DFT results

Formula  Space group  System  Theory  Remark  Surface energy [J/m2]
orthorhombic magnesium germanium nitride(120) surface  No. 33  -  r²SCAN  -  1.95
LaIrO5  P-1  (110) surface  r²SCAN  -  0.20
corundum-type dirhodium trioxide(10-17) surface  -  -  r²SCAN  -  1.90
MnIrO4  I41md  (101) surface  r²SCAN  may be polar  1.88
TiIrGe(101) surface  No. 46  -  r²SCAN  -  1.52
MnCo5  Cmmm  (010) surface  r²SCAN  -  2.38
Ag3ZrTe4(10-1) surface  No. 6  -  r²SCAN  perhaps lowered by a distortion  0.16
AgMnF6  P-1  (111) surface  r2SCAN+U  -  0.34
wurtzite lithium chloride(21-30) surface  -  -  r²SCAN  -  0.27
ScHf5N5(010) surface  No. 12  -  r²SCAN  -  1.68
BaLa2Se4(321) surface  No. 122  -  r²SCAN  -  0.58
Ba2SiSe4(001) surface  No. 11  -  r2SCAN+rVV10  -  0.47